[HSE06 on r2SCAN geometries] low-density non-crystalline InGaZnO4 (mass density 4.75 g/cm³), O atom (bonded to 2 In and 1 Zn; 3.93 Å from the defect) at an O vacancy holding one H (charge -1; as H on metal; the missing O was bonded to 2 In, 1 Ga and 1 Zn; nearest metals Ga at 1.7 Å, Zn at 2.6 Å, In at 2.6 Å, In at 3.0 Å and Zn at 3.4 Å) (remark: such values missed their lab check; a learned potential made the glass; it may ionize in a larger cell; metals trap two of the electrons, and in HSE06 such forms are almost never as stable as charge +1; includes a lasting rearrangement of the glass): C_Q(¹⁷O) = 4.84 MHz